Calculated properties

formula, case, theory, distance between the copper and fluorine atoms [Å], Cu-C distance (min.) [Å]
gaseous CuF(vtms)⁺, "doublet, rearranged, cation of: fluoro(vinyltrimethylsilane)copper", ωB97X-D3(BJ), 1.734, 2.127